Within HSE06 hybrid DFT, amorphous Al71Si20Mg9 oxide (remark: a learned potential made the glass) is found to have a calculated gap with tail states of 5.33 eV.
Within r2SCAN meta-GGA, amorphous 39.9Ta2O5–60.1TiO2 (mol%) (remark: a learned potential made the glass) is found to have a static dielectric constant of 23.5.
amorphous 46Al2O3–12.7La2O3–22.2MgO–19TiO2 (mol%) was studied in r²SCAN+rVV10 (remark: a learned potential made the glass), where its density equals 3.881 g/cm³, its Young's modulus equals 113 GPa, its mean coordination of the cations equals 5.01, its mean bond length equals 2.015 Å and its formation energy equals -3.30 eV/atom.
Within r2SCAN meta-GGA, amorphous 53.8In2O3–46.2SiO2 (mol%) (remark: a learned potential made the glass) is found to have a static dielectric constant of 11.6.
amorphous 43.6MgO–21.2Al2O3–35.2HfO2 (mol%) was studied in r²SCAN with HSE06's shift (remark: a learned potential made the glass), where its calculated Tauc gap equals 5.73 eV and its refractive index at 633 nm equals 1.825.
Within r²SCAN+rVV10, amorphous 71.7In2O3–23WO3–5.3Al2O3 (mol%) (remark: a learned potential made the glass) is found to have a density of 6.785 g/cm³, a Young's modulus of 94.5 GPa, a mean coordination of the cations of 5.58, a mean bond length of 2.105 Å and a formation energy of -1.94 eV/atom.
Within r²SCAN+rVV10, a-Ge24In20Te56 (remark: a learned potential made the glass) is found to have a density of 5.722 g/cm³, a Young's modulus of 28.5 GPa, a mean coordination of 3.15, a mean bond length of 2.807 Å and a formation energy of -0.129 eV/atom.
amorphous Co67Y20B13 was studied in r2SCAN meta-GGA (remark: a learned potential made the glass), where its density equals 7.024 g/cm³, its mean coordination equals 11.5, its mean bond length equals 2.643 Å and its formation energy equals -0.0242 eV/atom.
amorphous 81Ta2O5–19Al2O3 (mol%) was studied in r²SCAN with HSE06's shift (remark: a learned potential made the glass), where its calculated Tauc gap equals 4.66 eV and its refractive index at 633 nm equals 2.025.
amorphous 82.4HfO2–13.5Al2O3–4.1Ta2O5 (mol%) was studied in r²SCAN+rVV10 (remark: a learned potential made the glass), where its density equals 8.121 g/cm³, its Young's modulus equals 147 GPa, its mean coordination of the cations equals 5.96, its mean bond length equals 2.046 Å and its formation energy equals -3.57 eV/atom.
Within r2SCAN meta-GGA, amorphous 39.9La2O3–60.1TiO2 (mol%) (remark: a learned potential made the glass) is found to have a static dielectric constant of 24.3.
Within r²SCAN with HSE06's shift, a-Hf0.84Mg0.16O1.315N0.35 (remark: a learned potential made the glass) is found to have a calculated Tauc gap of 3.93 eV and a refractive index at 633 nm of 2.194.
a-Ge37Se63 was studied in r2SCAN meta-GGA (remark: a learned potential made the glass), where its static dielectric constant equals 11.0.
amorphous Zn46Sn23In17W14 oxide was studied in r²SCAN with HSE06's shift (remark: a learned potential made the glass), where its calculated Tauc gap equals 3.19 eV and its refractive index at 633 nm equals 2.058.
a-As18Se68.9S13.1 was studied in HSE06 hybrid DFT (remark: a learned potential made the glass), where its calculated gap without tail states equals 2.20 eV.
a-Si73C14H13 (mass density 2.281 g cm⁻³) was studied in r²SCAN+rVV10 (remark: a learned potential made the glass), where its Young's modulus equals 119 GPa, its mean bond length equals 2.219 Å, its formation energy equals 0.239 eV/atom and its pressure equals -1.6 GPa.